First-principles data

Compound & Case & Theory & Remark & Bader charge of the attacked Na [e] & Bader charge of the leaving O [e] & Bader charge of the molecule's O [e] & Bader charge of the transferred H [e] \\
\hline
amorphous Na2Si2O5 & reaction Na-O + H2O → Na-OH + H-O of one molecule with one Na-O bond, at one 2.2 Å bond picked for a low transition state and for a low product, with the attacked Na bonded to 3 O, and the leaving O to 1 Si and 2 Na at angles of 87° and 145° to the bond, at the transition state & r2SCAN+rVV10 & a learned potential made the glass; other bonds change too; the product is barely a minimum & 0.88 & -1.51 & -1.42 & 0.65 \\